DFT results

| Crystal | Theory | low-frequency dielectric constant | experimental value |
|---|---|---|---|
| hexagonal perovskite Ba$_{5}$Ta$_{4}$O$_{15}$ | r2SCAN | 39.0 | static permittivity 28 (ceramic, at 5.55 GHz) |